1. B₂O₇SiSr₂ (space group No. 113): SCAN (remark: doubtful) directional harmonic mean hole mass ⟨1/mh*⟩⁻¹ 5.059 m_0
2. BBa₂BrO₃ (space group No. 150): LAK (remark: doubtful) directional harmonic mean hole mass ⟨1/mh*⟩⁻¹ 5.843 m_0
3. KRbTeZn (space group No. 216): optB88-vdW directional harmonic mean hole mass ⟨1/mh*⟩⁻¹ 0.577 m_0, G_VRH 8.40 GPa, isotropic Young's modulus in the Voigt–Reuss–Hill (VRH) scheme 21.34 GPa, C11 24.63 GPa, C12 10.80 GPa
4. CaNiO₃ (space group No. 186): r2SCAN (remark: doubtful) directional harmonic mean hole mass ⟨1/mh*⟩⁻¹ 1.610 m_0
5. CaGe₂O₈Pb₃ (space group No. 5), +1% strain along [010], no Poisson relaxation: r²SCAN+SOC (remark: doubtful) directional harmonic mean hole mass ⟨1/mh*⟩⁻¹ 1.731 m_0
6. LaO₃Y (space group No. 148), (112̄0) in-plane biaxial strain of +1.5%, no out-of-plane cell relaxation: HSE06 (remark: doubtful) directional harmonic mean hole mass ⟨1/mh*⟩⁻¹ 1.499 m_0
7. ordered Ta₀.₂₅Nb₀.₇₅N (space group No. 8): revTPSS directional harmonic mean hole mass ⟨1/mh*⟩⁻¹ 0.172 m_0
8. AgO₂Sc (space group No. 156): r2SCAN (remark: doubtful) directional harmonic mean hole mass ⟨1/mh*⟩⁻¹ 3.614 m_0
9. C₆H₁₄N₂Te₁₀ (space group No. 2): HSE06+D3(BJ) (remark: doubtful) directional harmonic mean hole mass ⟨1/mh*⟩⁻¹ 1.351 m_0
10. F₆GaLu (space group No. 148): HSE06 (remark: doubtful) directional harmonic mean hole mass ⟨1/mh*⟩⁻¹ 5.392 m_0
11. Mg4Sn3GeAs8 (space group P1), +1% uniaxial strain along [001]: mBEEF directional harmonic mean hole mass ⟨1/mh*⟩⁻¹ 0.255 m_0
12. NiPt3O8 (space group P-3m1), +1.5% biaxial strain in the (0001) plane: TASK directional harmonic mean hole mass ⟨1/mh*⟩⁻¹ 2.487 m_0